crystal & symmetry & theory & enthalpy of formation [eV atom⁻¹] \\
\hline
tetragonal Ca$_2$SnO$_4$ & I4/mmm & RPA@r2SCAN & -2.62 \\
tetragonal NbIrGe & P$\bar{4}$2m & DFT-PBEsol & -0.37 \\
Ti4Ga2Sn5Ge & Cm & DFT (r2SCAN) & -0.25 \\
sodium actinium lead sulfide (NaAcPb2S4) & Cmme & DFT (r2SCAN) & -1.39 \\